Computed values

Within HSE06, LaAuSe₂ (Pnnm, no. 58) is found to have a volume of 28.8 Å³/atom.
Y₃AsBi₂ (P-3m1, no. 164) (on the lattice of Y3PBi2) was studied in r²SCAN, where its mean distance to the nearest neighbour equals 3.020 Å and its mean distance from the As site to its 6 nearest neighbours equals 2.939 Å.
Within PBEsol, ordered Ba₀.₅Ca₀.₅IrGe₃ (Amm2, no. 38) is found to have a volume of 20.0 Å³/atom.
Sc₃Zn₂Ga (P-3m1, no. 164) was studied in r²SCAN (remark: without LO-TO splitting), where its top optical phonon equals 237 cm-1.